* CuPdSr₂As₂ (P6̄m2, hexagonal), (112̄0) facet, 8.4 Å thick layer: DFT (PBEsol) work function 3.73 eV
* ordered In₀.₇₅Al₀.₂₅Sb (Cm, monoclinic), P(Sb) (site 6 of 8), 1 out of 16: DFT (PBEsol) (remark: doubtful: it relaxed to a cell whose proportions differ from the given one's by over 8%) substitution energy -0.09 eV
* ordered In₀.₅Ga₀.₅BAs₂ (P1, triclinic), (010) facet, 9.2 Å thick layer: DFT-LDA ionization potential 5.11 eV
* L10 NiFe (P4/mmm), Pb substituting for Fe, 1 in 16: r2SCAN+rVV10 (remark: doubtful: it includes the strain energy of another functional's geometry) substitution energy 1.93 eV